{"formula": "intermetallic ScCoRuAl", "sg": "F-43m", "xc": "r2SCAN", "perceptual lightness L*": 73, "CIE a*": -1, "b* (CIELAB color)": 5, "CIELAB chroma": 5}